Formula & Space group & System & Functional & Remark & Substitution energy [eV] \\
\hline
Al3 Hf1 Ni4 & No. 166 & gallium on the aluminum site (8-fold site), 1 in 12 & r²SCAN & - & 0.7 \\
Au1 Ba1 Sb1 Te3 & No. 11 & arsenic on the tellurium site (next to 1 Au and 2 Sb), 1 in 12 & PBEsol+D3 & doubtful: it includes the strain energy of another functional's geometry & 1.0 \\
Ca1 Mn1 Ru1 Si2 & No. 119 & aluminum on the silicon site, 1 in 10 & PET-OMat-S (machine-learned potential) & - & 1.0 \\
Al1 As2 In5 P4 & No. 6 & selenium on the phosphorus site (site 3 of 4), 1 in 16 & r2SCAN+D3(BJ)+SOC & doubtful: it includes the strain energy of another functional's geometry & 0.3 \\
Pd3NiSe6 & R3 & S substituting for Se (site 1 of 2), 1 in 24 & PBEsol & - & 0.0 \\
Al2 Cu4 Sr3 & No. 12 & barium on the strontium site (15-fold site), 1 in 9 & PBEsol & - & 0.2 \\
Ge2 Ir1 Mg1 Sr1 & No. 119 & antimony on the germanium site, 1 in 10 & vdW-DF2 & doubtful: it includes the strain energy of another functional's geometry & 0.1 \\
As1 Sc1 Zr2 & No. 63 & antimony on the arsenic site, 1 in 6 & r2SCAN+SOC & doubtful: it includes the strain energy of another functional's geometry & 1.2 \\
Pb6 S5 Se1 & No. 164 & nitrogen on the sulfur site (site 2 of 3), 1 in 15 & r²SCAN & - & 4.0 \\
ordered Ga0.5Al0.5Bi & No. 160 & tellurium on the bismuth site (next to 3 Al and 1 Ga), 1 in 14 & MS2 & doubtful: it includes the strain energy of another functional's geometry & -0.5 \\
Ge1 Hg2 Te4 & No. 82 & silver on the mercury site (site 2 of 2), 1 in 10 & PBEsol & - & 0.5 \\
SnGe5 & Pmm2 & P substituting for Ge (site 4 of 7), 1 in 20 & r2SCAN+SOC & - & 0.6 \\
Mo1 N2 Zr1 & No. 62 & oxygen on the nitrogen site (next to 3 Mo and 3 Zr), 1 in 16 & TM & doubtful: it includes the strain energy of another functional's geometry & -1.3 \\
Ge2 Sn1 & No. 25 & indium on the tin site (site 2 of 4), 1 in 8 & r²SCAN & - & 0.0 \\
rock-salt MnN & - & hydrogen on the nitrogen site, 1 in 16 & PBEsol & not the ground state & 0.1 \\
Bi2Al4O9 & Pbam & Ge substituting for O (site 3 of 4), 1 in 18 & r²SCAN & - & 9.9 \\